[transition-state theory on optB88-vdW//r2SCAN+rVV10 (no better than guessing on published processes)] clean Ru(0001) compared with amorphous HfO2 with an OH density of 6.7 nm⁻², initial uptake of trichloro(cyclopentadienyl)hafnium after the inhibitor bis(dimethylamino)dimethylsilane (100 Pa; a layer with a one-molecule gap in each cell wherever it stays), precursor supplied at 10 Pa (remark: r2SCAN+rVV10 missed its lab check on sticking probabilities; first steps on ideal surfaces, not a film's selectivity; one patch of a glass that a learned potential made; this approach missed its lab check on selectivity; uptake on HfO2 may be too high; uptake on Ru(0001) may be too high): log10[uptake rate on Ru(0001) / uptake rate on HfO2] at 150 °C = 0.0, log10[uptake rate on Ru(0001) / uptake rate on HfO2] at 250 °C = 0.0
[LAK with a full core hole on r2SCAN geometries] InGaZnO4 in a low-density amorphous state at 5.24 g/cm³, O atom (neighbours Zn at 1.87 Å (which has 3 O), Zn at 1.98 Å (4 O), Zn at 2.08 Å (4 O), In at 2.20 Å (3 O); 2.55 Å from the defect) at an O vacancy (charge 0; the missing O was bonded to 3 In and 1 Zn; nearest metals In at 1.5 Å, In at 2.0 Å, Zn at 2.8 Å, In at 2.8 Å and In at 3.3 Å) (remark: such values missed their lab check; a learned potential made the glass): O K-edge XANES onset shift (same atom, with defect minus without) = 0.19 eV, change in oxygen K-edge X-ray absorption centroid energy from that of the same atom without the defect = -0.03 eV
[optB88-vdW//r2SCAN+rVV10] bare TiN(100), bis(ethylcyclopentadienyl)ruthenium adsorbed on a full inhibitor layer of trichloro(propyl)silane (bound by Si(nPr)Cl3 → SiC3H7Cl2* + Cl*; 1.7 per nm²), less one molecule per cell,, 1.78 nm² cell (remark: not checked against measurements): molecular adsorption energy (negative if bound) = -1.78 eV
[transition-state theory on optB88-vdW//r2SCAN+rVV10] hydroxylated monoclinic ZrO2(-111) facet bearing 4.5 bridging OH groups per square nanometer, reaction O-H* + MoO2Cl2 → O-MoO2Cl* + HCl at a full inhibitor layer of (dimethylamino)trimethylsilane (bound by SiMe3(NMe2) + H* → SiC3H9* + C2H7N; 3.0 per nm²), at a gas pressure of 10 Pa, in a 1.33 nm² simulation cell (remark: not checked against measurements; from a constrained structure, not a true saddle; the top may be a constrained point on the way into the layer; with estimated vibrations): log10(net TOF / s⁻¹) at 250 °C, without competing reactions = -10.0, log10(net TOF / s⁻¹) at 400 °C, without competing reactions = -8.1, log10(net TOF / s⁻¹) at 550 °C, without competing reactions = -6.8
[detailed balance with unit sticking on r2SCAN+rVV10//rev-vdW-DF2] Al(CH3)ClF adsorbed on Al-terminated RuAl(100) (remark: the same calculation in rev-vdW-DF2 missed its lab check on binding energies): log₁₀ of the desorption rate coefficient in s⁻¹ at 200 °C = -8.1, log₁₀ of the desorption rate coefficient in s⁻¹ at 300 °C = -3.5, log₁₀ of the desorption rate coefficient in s⁻¹ at 400 °C = -0.4
[r2SCAN with semicore states] amorphous In-Ga-Zn-O (In:Ga:Zn = 1:3:2), O atom (bonded to 1 In and 2 Ga at 1.80 to 2.08 Å), quenched structure 4, no defects (remark: such values missed their lab check; a learned potential made the glass): oxygen-17 quadrupolar coupling C_Q = 5.01 MHz
[rev-vdW-DF2//r2SCAN+rVV10] α-cristobalite SiO2(101) surface with a single-silanol density of 4.9 nm⁻², reaction O-Zr(NMe2)3* → O-Zr(NMe2)(NMeCH2)* + HNMe2 (hydrogen transfer between ligands; following O-H* + Zr(NMe2)4 → O-Zr(NMe2)3* + HNMe2; the grafted Zr is bonded to one O and one OH of the surface), in-plane supercell area 1.63 nm² (remark: not checked against measurements; other bonds change too): energy change of reaction, final state = separated products = 0.94 eV, ΔE(ads. products), pre-desorption reaction energy = 0.32 eV, energy cost of desorbing the gaseous product from the surface = 0.62 eV
[r2SCAN+rVV10 on rescaled r2SCAN geometries] Si2 Ta1 (P6_222), F interstitial, F at its most stable position, relative to F2 gas (remark: not checked against measurements): heat of solution without zero-point correction = 0.85 eV, dissolution energy with r2SCAN zero-point correction = 0.89 eV
[r2SCAN+rVV10//rev-vdW-DF2] *CH2CCHC(CH2)O → *CH2CCHCCH2 + *O over Mo(111) (remark: not checked against measurements): reaction energy at infinite separation of the adsorbed species = -0.54 eV
[r2SCAN+rVV10] clean GaAs(110), surface As atom (bonded to 3 Ga, and to Mo of the adsorbate; 0.3 Å below the adsorbate-free surface's top heavy atom) beside the adsorbed product of the step MoO2Cl2 → MoO2Cl* + Cl*, θ = 0.74 nm⁻² (remark: the product may have lower forms): shortest As-Ga bond distance = 2.50 Å, maximum bond distance r_max(As–Ga) = 2.63 Å, As(surface)-Mo(adsorbate) bond distance = 2.46 Å
[r2SCAN+rVV10//rev-vdW-DF2] the reaction WCl5* + B* → WCl4* + BCl* on W(110) (remark: the same calculation in rev-vdW-DF2 missed its lab check; the barrier may be far too high, as the path may not begin at the reactant's lowest pose; only an estimate, as no saddle converged): activation energy relative to the separately adsorbed reactants = 0.50 eV
[r2SCAN with HSE06 band edges] zinc-blende GeSi (F-43m), W on Ge's site (remark: spin-orbit coupling matters here, and is left out; less sure for a partly filled d or f shell): E(0/1-) - E_VBM = 0.78 eV, E_CBM - E(0/1-) = 0.31 eV
[ωB97M-V//ωB97X-D3(BJ)] the gas-phase ion-pair formation e⁻ + InOCl → InO⁺ (as loosely held pieces) + Cl⁻ + e⁻ (remark: not checked against measurements): thermochemical threshold at 0 K = 8.43 eV
[HSE06-D3(BJ)//r2SCAN+rVV10] adsorbate-free β-Ga2O3(010), reaction Ga* + BBr3(g) → [1 B in Ga's place]* + GaBr3(g) at a top Ga atom (originally bonded to 3 O), 1.37 nm² slab cell (remark: not checked against measurements; the surface is metastable, as it has a lower form): ΔE_conv = -3.06 eV
[r2SCAN+rVV10] tetragonal (P42/nmc) ZrO2 with La on 12.5% of the cation sites and compensating vacancies on 3.12% of the O sites, with the dopants clustered on neighbouring sites, stress-free, Zr28La4O62 cell (remark: not checked against measurements; the tetragonal cell is distorted, and is tetragonal only on average; the atoms moved further after the cell was relaxed, which leaves some stress): bulk modulus (Voigt–Reuss–Hill average) = 188 GPa, shear modulus G (VRH) = 74 GPa
[RPBE//rev-vdW-DF2] H2 adsorbate on Ru(0001) precovered with ethylcyclopentadienyl at an areal density of 1.3 nm⁻², slab cell with a surface area of 1.59 nm² (remark: the same calculation in rev-vdW-DF2 missed its lab check on clean surfaces; an adsorbed state may be short-lived; it may split as it lands; the clean surface's cell may differ in width): change in adsorption energy relative to the clean surface (positive = weaker binding) = 0.02 eV